| Compound | Space group | Functional | Magnetization M [μ_B/atom] |
|---|---|---|---|
| KCa4(AsO4)3 | C2/c | r²SCAN | 0.00 |